Simulation summary

La4GeAs2Te (space group P2/m) was studied in HSE06 hybrid DFT, where its theoretical band gap with spin-orbit coupling equals 0.00 eV.